First-principles data

formula; space group; case; method; remark; result
Ga₂AlNSb₂; I-4m2; with the lattice vectors of Ga₂AlNAs₂; r2SCAN meta-GGA; -; density of states within about 0.2 eV of the Fermi energy 0.222 states/eV per atom
α-manganese telluride; -; +1% [1-100] uniaxial strain, lateral dimensions fixed; DFT (PBEsol); doubtful; density of states within about 0.2 eV of the Fermi energy 0.183 states/eV per atom
Sn₂CS; P6₃/mmc; -; DFT (PBEsol); doubtful; density of states within about 0.2 eV of the Fermi energy 0.319 states/eV per atom
NbCrCN; P3m1; -; DFT-LDA; -; "density of states within about 0.2 eV of the Fermi energy 0.487 states/eV per atom; avg. Fermi velocity v_F 2.683 10⁵ m/s"
Ni₃Pt; R-3m; -; DFT-LDA; -; "density of states within about 0.2 eV of the Fermi energy 1.767 states/eV per atom; avg. Fermi velocity v_F 2.476 10⁵ m/s; near-E_F spin polarization -75.16 %; maximum spin magnetic moment on a single atom 0.666 μB"
Hf₂NbN₃; P-3m1; -; r2SCAN meta-GGA; -; density of states within about 0.2 eV of the Fermi energy 0.302 states/eV per atom
CdGeAs₄P₂; P-6m2; -; DFT (PBE); -; density of states within about 0.2 eV of the Fermi energy 0.418 states/eV per atom
ScB3N4; Pmm2; -; DFT-LDA; -; density of states within about 0.2 eV of the Fermi energy 0.181 states/eV per atom
ZrSi₃Ge₄; P3m1; -; DFT (PBE); doubtful; density of states within about 0.2 eV of the Fermi energy 0.157 states/eV per atom
Cu3Au-type PdCu₃; -; -; DFT-LDA; -; "density of states within about 0.2 eV of the Fermi energy 0.353 states/eV per atom; avg. Fermi velocity v_F 6.652 10⁵ m/s"
In₃AlN₃As; Pmmm; -; DFT-LDA; -; density of states within about 0.2 eV of the Fermi energy 0.143 states/eV per atom
LuCuSn; P6₃mc; (10-10)-plane biaxial strain: +1.6%; vdW-DF-C09; -; "density of states within about 0.2 eV of the Fermi energy 0.153 states/eV per atom; total energy per atom referenced to zero strain 5.174 meV per atom; average in-plane normal stress (+ tensile, − compressive) 2.562 GPa"